DFT results

Q: What does r2SCAN with semicore states give for an O atom (bonded to 1 Ga and 2 Zn at 1.87 to 2.03 Å) in amorphous InGaZnO4 (cooled at 3 K/ps) (defect-free, quenched sample 4) (remark: such values missed their lab check; a learned potential made the glass)?
A: The quadrupole coupling C_Q of ¹⁷O is -1.36 MHz.

Task: estimate the HSE06 on r2SCAN geometries result for an O atom (bonded to 2 In and 1 Ga at 1.84 to 2.16 Å) in a-InGaZnO (In:Ga:Zn = 1:3:2) (defect-free, quenched sample 5) (remark: such values missed their lab check; a learned potential made the glass).
Answer: quadrupole coupling C_Q of ¹⁷O 6.06 MHz